First-principles data

| crystal | case | method | remark | result |
|---|---|---|---|---|
| amorphous In-Ga-Zn oxide (In:Ga:Zn = 1:3:2) | O atom (bonded to 2 In, 1 Ga and 1 Zn at 2.02 to 2.31 Å), defect-free, quenched sample 1 | DFT-r2SCAN | such values missed their lab check; a learned potential made the glass | ¹⁷O NMR quadrupolar coupling parameter C_Q 3.16 MHz; asymmetry parameter of the nuclear quadrupole interaction 0.84 |
| amorphous indium-gallium oxide (1:1 In:Ga) | O atom (bonded to 1 In and 2 Ga; to 2 In and 2 Ga without the defect; 2.45 Å from the defect) at an O vacancy holding two H (charge +2; as one H on metal and a hydroxyl; the missing O was bonded to 1 In and 2 Ga; nearest metals In at 2.0 Å, Ga at 2.2 Å, Ga at 2.2 Å, Ga at 3.2 Å and In at 3.3 Å) | LAK on r2SCAN geometries | such values missed their lab check; a learned potential made the glass; the structure isn't a minimum in HSE06 | ¹⁷O NMR quadrupolar coupling parameter C_Q 3.57 MHz |